Task: estimate the r2SCAN molecular dynamics result for a primary knock-on silicon atom in silicon nitride (Si3N4) (β-Si3N4 structure, bonded to 4 N, 182-atom cell at 0 K, kicked along [-0.54 0.06 0.49 -1], 34° from pointing at a bonded neighbour, on a line that passes 0.3 Å from the Si atom 3.0 Å ahead).
Answer: farthest excursion of the struck atom (after a recoil of 11.9 eV) 0.99 Å, farthest excursion of the struck atom (after a recoil of 17.2 eV) 1.34 Å, farthest excursion of the struck atom (after a recoil of 20.6 eV) 1.51 Å, farthest excursion of the struck atom (after a recoil of 24.8 eV) 1.66 Å, farthest excursion of the struck atom (after a recoil of 29.7 eV) 1.80 Å and farthest excursion of the struck atom (after a recoil of 35.7 eV) 1.94 Å

Q: What does PBEsol ΔSCF on r2SCAN+rVV10 geometries give for a surface In atom (bonded to 5 O, and to Cl of the adsorbate; 1.0 Å below the adsorbate-free surface's top heavy atom; one of 2 alike) beside reacted TaCl5 (split into Cl4Ta (on In and O) and Cl (on In)) on pristine bixbyite-type In2O3(111) (coverage 0.56 per nm²) (remark: its lab check passed, but had no case like this; its calibration, in a metal, may not carry over; other products may be lower)?
A: The core-level In 3d5/2 binding energy (from the vacuum level of the adsorbate-free surface, calibrated to one measured line) is 449.38 eV.

Task: estimate the DFT-r2SCAN result for N_O with added F near the a-Al2O3/a-InGaZnO4 interface (6.5 Å into the amorphous InGaZnO4 from interface 1) (remark: one site in one model; includes a wider rearrangement of the stack; not checked against measurements).
Answer: binding energy (positive if bound) relative to a free F atom (charge +2 before and after) 4.12 eV

Q: What does PBEsol ΔSCF on r2SCAN+rVV10 geometries give for a C atom (bonded to 2 H, O and C) of intact adsorbed EtOH on OH-terminated amorphous Ta2O5 (4.7 OH nm⁻²) (coverage 0.79 per nm²) (remark: not checked against measurements; one small patch, and a learned potential made the glass; the surface is metastable, as it has a lower form)?
A: The core-level C 1s binding-energy shift (relative to C bonded to 2 H, O and C in gaseous EtOH) is -1.06 eV.

Task: estimate the harmonic transition-state theory on rev-vdW-DF2 result for H loss from BH2N(C(CH3)(NCH3))(CH3)* to give BHN(C(CH3)(NCH3))(CH3)* + H* on the Ru(10-15) facet (remark: this method missed its lab check on barriers; a lower, chelated state may have been missed).
Answer: log10 of the forward rate constant in s⁻¹ (200 °C) 12.3, log10 of the forward rate constant in s⁻¹ (300 °C) 12.4 and log10 of the forward rate constant in s⁻¹ (400 °C) 12.5

Q: What does PBE0-D3(BJ) on r2SCAN+rVV10 geometries give for the reaction Si-C + HCl → Si-Cl + H-C of one molecule with one Si-C bond in amorphous silicon oxycarbide with 9% C and no H (modelled as Si42C10O64) (at one 1.88 Å bond picked for a low transition state, with the attacked Si bonded to 2 O and 2 C, and the leaving C to 4 Si at angles of 87°, 109° and 139° to the bond) (remark: barely checked against measurements; the glass is a bond-switching model; probably about 0.2 eV too low, to judge by coupled cluster on molecules)?
A: The transition-state energy (relative to the free gas and the empty glass) is 1.49 eV and the activation barrier (from the molecule's lowest state beside the bond) is 1.92 eV.

Task: estimate the DFT-r2SCAN result for the (Ga_{Al}–Cl_{O}) defect complex in sapphire (alumina) (charge -1) (remark: such values missed their lab check).
Answer: initial-state O 1s binding-energy shift from the perfect crystal (one atom 2.1 Å from the defect's centre) -1.27 eV, initial-state O 1s binding-energy shift from the perfect crystal (one atom 2.2 Å from the defect's centre) -1.45 eV, initial-state O 1s binding-energy shift from the perfect crystal (mean over 2 atoms 2.4 Å from the defect's centre) -1.21 eV, initial-state O 1s binding-energy shift from the perfect crystal (one atom 2.7 Å from the defect's centre) -0.30 eV, initial-state O 1s binding-energy shift from the perfect crystal (one atom 3.0 Å from the defect's centre) -1.35 eV and initial-state O 1s binding-energy shift from the perfect crystal (mean over 2 atoms 3.6 Å from the defect's centre) -0.34 eV

Q: What does DFT-HSE06 give for the (v_{Mg}–Ga_{Mg}) defect complex in rock-salt magnesium oxide (charge +2, spin 3/2, about C2v symmetry, nucleus: O with 5 Mg at 2.09 to 2.20 Å, 2.97 Å from the atom with the most spin, mean of 2 alike)?
A: The isotropic ¹⁷O hyperfine coupling a is -14.3 MHz, the axial ¹⁷O hyperfine coupling b (A∥ = a + 2b) is -26.0 MHz, the quadrupole coupling eQVzz/h of ¹⁷O is -9.44 MHz, the field-gradient asymmetry η is 0.06, the net spin on the atom (in its Voronoi cell) is 0.534 electrons and the net s spin on the atom (in its PAW sphere) is 0.009 electrons.